InGaZnO4 [P2/m], Os on Ga's site, Ga and Zn ordered in rows, charge +2, spin 1/2, about Cs symmetry, nucleus: Zn with 4 O at 1.92 to 2.05 Å, 3.26 Å from the atom with the most spin, mean of 2 alike
functional: r2SCAN on HSE06 geometries
CQ(⁶⁷Zn): 13.4 MHz
atomic spin population (Voronoi partitioning): 0.005 electrons

ZnO, defect pair of N incorporated on the O sublattice and N incorporated on the O sublattice, charge +1, spin 1/2, about C1 symmetry, nucleus: Zn with 2 O at 1.98 to 2.00 Å, 1 N at 2.10 Å and 1 Zn at 2.57 Å, 2.81 Å from the atom with the most spin
functional: DD-PBE0 on HSE06 geometries
remark: this charge is never the stable one
CQ(⁶⁷Zn): 22.5 MHz
atomic spin population (Voronoi partitioning): 0.034 electrons